- diamond cubic silicon [#227], substitutional nickel impurity, charge -2, spin 1, about C3v symmetry, nucleus: Si with 4 Si at 2.34 to 2.36 Å, 3.95 Å from the atom with the most spin, mean of 3 alike: HSE06 Voronoi atomic spin population ρ 0.002 electrons, PAW-sphere s spin population of the atom -0.001 electrons, p contribution to the site's PAW-sphere spin magnetisation -0.003 electrons, d-orbital spin population in the atom's PAW sphere 0.002 electrons
- monoclinic hafnia, complex of a carbon-for-oxygen substitution and a vacancy on the oxygen sublattice, charge +1, spin 1/2, on the O site with 4 Hf at a mean 2.20 Å and the O site with 3 Hf at a mean 2.08 Å, about C1 symmetry, nucleus: Hf with 6 O at 2.05 to 2.28 Å and 1 C at 2.37 Å, 2.37 Å from the atom with the most spin: HSE06 (remark: this charge is never the stable one) Voronoi atomic spin population ρ 0.027 electrons, PAW-sphere s spin population of the atom 0.001 electrons, p contribution to the site's PAW-sphere spin magnetisation 0.003 electrons, d-orbital spin population in the atom's PAW sphere 0.018 electrons
- α-quartz silicon dioxide [#154], complex of hydrogen at an interstitial site and the oxygen self-interstitial, charge 0, spin 1/2, about C1 symmetry, nucleus: Si with 5 O at 1.63 to 1.95 Å, 1.95 Å from the atom with the most spin: r2SCAN on HSE06 geometries Voronoi atomic spin population ρ -0.010 electrons
- 4H-silicon carbide, vacancy on the silicon sublattice, 4H polytype, charge -1, spin 3/2, on the hexagonal site of Si, about C3v symmetry, nucleus: Si with 4 C at 1.83 to 1.91 Å, 1.83 Å from the atom with the most spin, mean of 9 alike: r2SCAN on HSE06 geometries Voronoi atomic spin population ρ 0.006 electrons
- β-silicon nitride [#176], complex of antisite silicon on the nitrogen sublattice and a vacancy on the nitrogen sublattice, charge -3, spin 1/2, on the N site with 3 Si at a mean 1.74 Å and the N site with 3 Si at a mean 1.74 Å, about C1 symmetry, nucleus: Si with 3 N at 1.74 to 1.79 Å and 1 Si at 2.20 Å, 4.74 Å from the atom with the most spin: HSE06 Voronoi atomic spin population ρ 0.046 electrons, PAW-sphere s spin population of the atom 0.012 electrons, p contribution to the site's PAW-sphere spin magnetisation 0.011 electrons, d-orbital spin population in the atom's PAW sphere 0.001 electrons